Calculated properties

- HfC (No. 225), Ta diffusion by exchange with a vacancy, substitutional on the Hf site, paired with V_Hf: r2SCAN (remark: not checked against measurements) solute–vacancy binding enthalpy at 0 K (positive when the pair is bound) 0.20 eV
- PtAl$_{2}$ (No. 225), Ti diffusion by exchange with a vacancy, substitutional on the Al site, paired with V_Al: optB86b-vdW on r2SCAN geometries (remark: not checked against measurements) solute–vacancy binding enthalpy at 0 K (positive when the pair is bound) 0.10 eV